Simulation summary

According to GGA-PBEsol, a neutral Fe vacancy (next to 8 Fe) in Fe8Co [I4/mmm] (27-atom cell, Fe-rich) has a formation energy E$_f$ of 2.36 eV.

According to PET-OMAD-S (machine-learned potential), a neutral vacancy on the Te sublattice (V$_{\mathrm{Te}}$) (site 2 of 4) in triclinic HfZr$_2$NbTe$_8$ [P$\bar{1}$] (24-atom cell, μ$_i$ = μ$_i$(pure element)) (remark: doubtful: it includes the strain energy of another functional's geometry) has a formation energy E$_f$ of 2.69 eV.

According to r²SCAN+D4, a neutral vacancy on the Sr sublattice (V$_{\mathrm{Sr}}$) (4-fold site) in orthorhombic Sr$_5$Ag$_2$In [Fmmm] (32-atom cell, μ$_i$ = μ$_i$(pure element)) has a formation energy E$_f$ of 0.80 eV.

According to GGA-PBEsol, a neutral vacancy on the Al sublattice (V$_{\mathrm{Al}}$) in tetragonal NbAuAl$_2$ [P4/mmm] (32-atom cell, μ$_i$ = μ$_i$(pure element)) has a formation energy E$_f$ of 2.23 eV.

At the GGA-PBEsol level, a neutral vacancy on the B sublattice (V$_{\mathrm{B}}$) in cubic HfRh$_3$B [Pm$\bar{3}$m] (35-atom cell, μ$_i$ = μ$_i$(pure element)) (remark: doubtful) shows a formation energy E$_f$ of -0.03 eV.

According to HSE, a neutral Se vacancy (site 1 of 3) in ZnGaAlSe3Te [P1] (35-atom cell, from the pure elements) (remark: doubtful: it includes the strain energy of another functional's geometry) has a formation energy E$_f$ of 3.02 eV.

At the GGA-PBEsol level, a neutral Hf antisite on the Sb site (Hf$_{\mathrm{Sb}}$) in hexagonal Hf$_2$CSb [P6$_3$/mmc] (32-atom cell, μ$_i$ = μ$_i$(pure element)) shows a formation energy E$_f$ of 2.25 eV.

At the TM level, a neutral vacancy on the Ge sublattice (V$_{\mathrm{Ge}}$) (site 8 of 12) in rhombohedral Ge$_6$C [R3m] (42-atom supercell, C-rich conditions) (remark: doubtful: it includes the strain energy of another functional's geometry) shows a formation energy E$_f$ of 2.17 eV.

According to GAM, a neutral O self-interstitial (O$_{\mathrm{i}}$) in rhombohedral ZnBi$_2$MnO$_6$ [R3] (30-atom cell, μ$_i$ = μ$_i$(pure element)) (remark: doubtful: it includes the strain energy of another functional's geometry) has a formation energy E$_f$ of 1.75 eV.

According to vdW-DF2, a neutral Rh antisite on the Se site (Rh$_{\mathrm{Se}}$) in rhombohedral NaRhSe$_2$ [R$\bar{3}$m] (28-atom cell, μ$_i$ = μ$_i$(pure element)) (remark: doubtful: it includes the strain energy of another functional's geometry) has a formation energy E$_f$ of 2.51 eV.

According to r²SCAN+rVV10, a neutral K vacancy in elpasolite-type K2LiFeF6 [Fm-3m] (30-atom cell, from the pure elements) (remark: doubtful: it includes the strain energy of another functional's geometry) has a formation energy E$_f$ of 6.24 eV.

At the MACE-MPA-0 (machine-learned potential) level, a neutral Te antisite on the Sn site (Te$_{\mathrm{Sn}}$) in trigonal SrSn$_2$Te$_3$ [P$\bar{3}$m1] (24-atom cell, μ$_i$ = μ$_i$(pure element)) shows a formation energy E$_f$ of 1.30 eV.

According to r²SCAN-L, a neutral Sc antisite on the Pd site (Sc$_{\mathrm{Pd}}$) (next to 4 Ga, 3 Mg and 1 Sc) in rhombohedral MgScPd$_4$Ga$_2$ [R$\bar{3}$m] (32-atom cell, μ$_i$ = μ$_i$(pure element)) (remark: doubtful: it includes the strain energy of another functional's geometry) has a formation energy E$_f$ of 1.04 eV.

According to PBEsol+D3(BJ), a neutral vacancy on the Ga sublattice (V$_{\mathrm{Ga}}$) in rhombohedral GaGeSe [R$\bar{3}$m] (24-atom cell, μ$_i$ = μ$_i$(pure element)) has a formation energy E$_f$ of 2.38 eV.

According to r²SCAN, a neutral Sn antisite on the Ag site (Sn$_{\mathrm{Ag}}$) in tetragonal LaAg$_2$Sn$_2$ [I4/mmm] (25-atom cell, μ$_i$ = μ$_i$(pure element)) has a formation energy E$_f$ of 1.20 eV.

At the r²SCAN+SOC level, a neutral Ga antisite on the Sc site (Ga$_{\mathrm{Sc}}$) (next to 3 N) in trigonal Sc$_4$Ga$_2$CN [P$\bar{3}$m1] (32-atom cell, μ$_i$ = μ$_i$(pure element)) (remark: doubtful: it includes the strain energy of another functional's geometry) shows a formation energy E$_f$ of 2.50 eV.